DFT results

BiNi12Sn3 [P4/mmm] by DFT-r2SCAN → density of states at the Fermi level 0.27 per eV per atom
As2Ge2NbTi [P4mm] by DFT-r2SCAN → density of states at the Fermi level 0.28 per eV per atom
IrMg2P [Amm2] by DFT-r2SCAN → density of states at the Fermi level 0.39 per eV per atom
As3Ba2MnPd4 [P-4m2] by DFT-r2SCAN → density of states at the Fermi level 0.50 per eV per atom